PBEsol ΔSCF on r2SCAN geometries predicts that the Ga_Mg-v_O associate in periclase (MgO) (charge +1, atom: O with 5 Mg at 2.09 to 2.12 Å and 1 Ga at 2.13 Å, 2.1 Å from the defect) (remark: such values missed their lab check) has an O 1s XPS chemical shift relative to the defect-free host of 0.31 eV.
HSE06 ΔSCF gives an O atom (bonded to 3 Al at 1.75 to 1.89 Å; 1.9 Å from the defect's centre; 3.0 Å into the amorphous Al2O3 from the interface at the Ga face (0001) of Al0.25Ga0.75N) at an O vacancy (charge +2; 2.7 Å into the amorphous Al2O3 from the interface at the Ga face (0001) of Al0.25Ga0.75N) in a stack of Al2O3 on Al0.25Ga0.75N(0001) (remark: atoms' shifts narrowly missed their lab check; one small model of the interface; the glass has partly ordered) an O 1s binding energy shift relative to the average inside the defect-free amorphous Al2O3 of 1.27 eV.
HSE06 ΔSCF on r2SCAN+rVV10 geometries predicts that an O atom (in C4H10AlO; bonded to C and Al; accepting an H bond from N) of the adsorbed product of the step N-H* + AlMe2(OiPr) → N-AlMe(OiPr)* + CH4 on (101) facet of SiO2 in the α-cristobalite phase capped with 4.9 NH2 per nm² (surface coverage 0.61 nm⁻²) (remark: not checked against measurements; one of several forms of this termination; the surface is metastable, as it has a lower form; the product may have lower forms) has an O 1s binding energy shift relative to O bonded to C and Al in gas-phase AlMe2(OiPr) of -1.74 eV.
HSE06 ΔSCF on r2SCAN geometries predicts that an O atom (neighbours Ga at 1.81 Å (which has 4 O), Zn at 2.01 Å (3 O), In at 2.43 Å (6 O), In at 2.51 Å (6 O); 3.15 Å from the defect) at an O vacancy (charge 0; the missing O was bonded to 3 In and 1 Zn; nearest metals In at 1.7 Å, Zn at 1.8 Å, In at 2.1 Å, In at 2.6 Å and Zn at 3.5 Å) in amorphous InGaZnO_x (In/Ga/Zn molar ratio 2/1/2) (remark: not checked against measurements; a learned potential made the glass) has an O 1s core-level binding energy shift relative to the O average in the defect-free film of 0.17 eV.
HSE06 ΔSCF gives an O atom (bonded to 1 H at 0.96 Å, 1 Ga at 2.17 Å, 1 Zn at 2.19 Å and 1 In at 2.28 Å; bonded to the added H; 1.0 Å into the amorphous InGaZnO4 from the interface) at an O vacancy with added H and F (charge +2; 0.1 Å into the amorphous Al2O3 from the interface) in a stack of amorphous Al2O3 film on amorphous InGaZnO4 (remark: atoms' shifts narrowly missed their lab check; one small model of the interface; includes a wider rearrangement of the stack) an O 1s binding energy shift relative to the average inside the defect-free amorphous InGaZnO4 of 2.05 eV.
HSE06 ΔSCF on r2SCAN geometries gives an O atom (neighbours Zn at 2.00 Å (which has 4 O), In at 2.11 Å (5 O), In at 2.19 Å (6 O), In at 2.41 Å (5 O); 3.24 Å from the defect) at an O vacancy (charge 0; the missing O was bonded to 3 In; nearest metals In at 1.7 Å, In at 1.8 Å, In at 2.1 Å, In at 3.5 Å and In at 3.8 Å) in amorphous indium zinc oxide with an atomic In:Zn ratio of 5:1 (remark: not checked against measurements; a learned potential made the glass; it may ionize in a larger cell) an O 1s core-level binding energy shift relative to the O average in the defect-free film of 0.02 eV.
PBEsol ΔSCF on HSE06 geometries gives an O atom (bonded to 3 Al at 1.79 to 1.85 Å; 2.6 Å from the defect's centre; 3.0 Å into the amorphous Al2O3 from the interface) at an O vacancy (charge +2; 2.1 Å into the amorphous Al2O3 from the interface) in a stack of amorphous Al2O3 film on amorphous In3GaZn2O8 (remark: atoms' shifts narrowly missed their lab check; one small model of the interface; includes a wider rearrangement of the stack; atoms move off their sites) an O 1s binding energy shift with respect to the same atom without the defect of 1.23 eV, an O 1s initial-state shift referenced to the same atom without the defect of 1.21 eV and a core-hole screening contribution to the O 1s shift with respect to the same atom in the absence of the defect of 0.02 eV.
HSE06 ΔSCF on r2SCAN geometries gives the O atom (of those within 4 Å) whose 1s level changes most at an O vacancy (charge 0) in amorphous InGaZnO_x (In/Ga/Zn molar ratio 4/2/3) (remark: not checked against measurements; a learned potential made the glass; some sites may ionize in a larger cell; some sites include a lasting rearrangement of the glass) an avg. ΔBE(O 1s) (4 sites bonded to 1 In + 1 Ga + 1 Zn, vs. mean O BE of the defect-free film) of -0.48 eV.
HSE06 ΔSCF gives an O atom (bonded to 2 Si at 1.64 to 1.65 Å with an angle of 127°; 2.8 Å from the defect's centre; 1.9 Å into the amorphous SiO2 from the interface) at a Si dangling bond (backed by three Si) with added OH (charge 0; 0.1 Å into the Si from the interface) in a stack of nitrided SiO2 on Si(001) (remark: atoms' shifts narrowly missed their lab check; one small model of the interface) an O 1s binding energy shift with respect to the same atom without the defect of 0.32 eV.
r2SCAN ΔSCF on r2SCAN+rVV10 geometries predicts that an O atom (bonded to H and S) of intact adsorbed MeSO3H on bare Co(0001) (coverage 1.19 per nm²) (remark: not checked against measurements; at best metastable, as a reacted form is lower) has a core-level O 1s binding-energy shift (relative to O bonded to H and S in gaseous MeSO3H, after adding the adsorbate-free surface's work function) of -2.18 eV, an initial-state part of the O 1s shift (relative to O bonded to H and S in gaseous MeSO3H, after adding the adsorbate-free surface's work function) of 0.49 eV and a final-state (screening) part of the O 1s shift (relative to O bonded to H and S in gaseous MeSO3H, after adding the adsorbate-free surface's work function) of -2.67 eV.
r2SCAN ΔSCF gives the Al_Zn-Cu_Zn associate in wurtzite ZnO (charge 0, atom: O with 1 Al at 1.75 Å and 2 Zn at 1.96 to 1.97 Å, 1.7 Å from the defect) (remark: such values missed their lab check) an O 1s XPS chemical shift relative to the defect-free host of -0.10 eV, an O 1s BE shift due to initial-state effects, relative to the perfect lattice of -0.35 eV and a final-state term of the O 1s CLS (referenced to the defect-free bulk) of 0.25 eV.
r2SCAN ΔSCF gives an O atom (neighbours In at 2.07 Å (which has 5 O), In at 2.13 Å (5 O), In at 2.17 Å (5 O), In at 2.42 Å (6 O); 3.99 Å from the defect) at an O vacancy (charge +2; the missing O was bonded to 2 In and 1 Zn; nearest metals Zn at 1.5 Å, In at 2.1 Å, Zn at 2.7 Å, In at 2.9 Å and Zn at 3.1 Å) in amorphous indium zinc oxide with an atomic In:Zn ratio of 2:1 (remark: not checked against measurements; a learned potential made the glass; without the cell's charged background, about 0.2 eV higher per unit of positive charge) an O 1s core-level binding energy shift relative to the O average in the defect-free film of -0.20 eV.
LAK ΔSCF on r2SCAN geometries predicts that an O atom (neighbours Zn at 1.90 Å (which has 3 O), Zn at 1.95 Å (4 O), Zn at 1.98 Å (4 O), Zn at 2.04 Å (4 O); 2.84 Å from the defect) at interstitial H (charge -1; as H on metal; nearest metals Zn at 1.6 Å, Zn at 1.7 Å, Zn at 2.8 Å, Zn at 2.8 Å and Ga at 2.9 Å) in amorphous InGaZnO_x (In/Ga/Zn molar ratio 1/3/6) (remark: not checked against measurements; a learned potential made the glass; usually not the lowest form at this charge; includes a lasting rearrangement of the glass; without the cell's charged background, about 0.2 eV higher per unit of positive charge) has an O 1s core-level binding energy shift relative to the O average in the defect-free film of -0.93 eV.
PBEsol ΔSCF on HSE06 geometries gives an O atom (bonded to 3 Zn at 1.97 to 2.00 Å and 1 In at 2.27 Å; 4.6 Å from the defect's centre; 3.3 Å into the amorphous InGaZn4O7 from the interface) at an O vacancy with added N (charge +1; 0.2 Å into the amorphous HfO2 from the interface) in a stack of amorphous HfO2 film on amorphous InGaZn4O7 (remark: atoms' shifts narrowly missed their lab check; one small model of the interface) an O 1s binding energy shift with respect to the same atom without the defect of 0.08 eV, an O 1s initial-state shift referenced to the same atom without the defect of 0.09 eV and a core-hole screening contribution to the O 1s shift with respect to the same atom in the absence of the defect of -0.01 eV.
PBEsol ΔSCF on r2SCAN+rVV10 geometries gives an O atom (in O2; bonded to O, and to Ga of the surface; accepting an H bond from N) of reacted O3 (split into H2NO (with NH2 from the slab, with no bond to the surface) and O2 (on Ga)) on GaN(10-10) fully covered with Ga-NH2 and N-H groups (one NH2 per top Ga, one H per top N) (surface coverage 1.01 nm⁻²) (remark: not checked against measurements; other products may be lower) an O 1s BE shift (reference: O attached to O in O3 vapor) of -5.49 eV.
r2SCAN ΔSCF gives an O atom (neighbours Ga at 1.81 Å (which has 4 O), Zn at 2.08 Å (5 O), In at 2.14 Å (5 O); 2.91 Å from the defect) at interstitial H (charge -1; as H on metal; nearest metals Ga at 1.6 Å, Zn at 2.6 Å, Ga at 2.8 Å, Zn at 2.9 Å and In at 3.0 Å) in amorphous InGaZnO_x (In/Ga/Zn molar ratio 1/2/1) (remark: not checked against measurements; a learned potential made the glass; usually not the lowest form at this charge; includes a lasting rearrangement of the glass; without the cell's charged background, about 0.2 eV higher per unit of positive charge) an O 1s core-level binding energy shift relative to the O average in the defect-free film of -0.23 eV.